DFT results

Calculations on In2Au3Sb5 (R3m, no. 160) with HSE06 yield a theoretical energy band gap of 0.00 eV.
Calculations on KGaPH (P3m1) with PBEsol (remark: without LO-TO splitting) yield a maximum zone-center phonon frequency (no LO-TO splitting) of 1574 cm^-1.